{"formula": "As2Cs6TeZn", "sg": "#166", "xc": "r2SCAN+rVV10", "volume [Å³/atom]": 48}
{"formula": "Be2HgTe3", "sg": "#31", "xc": "r2SCAN+rVV10", "volume [Å³/atom]": 26}